compound; symmetry; method; elastic constant C11 [GPa]; elastic constant C12 [GPa]; elastic constant C44 [GPa]
CrRuRhGa; F-43m; DFT (r2SCAN); 372; 157; 153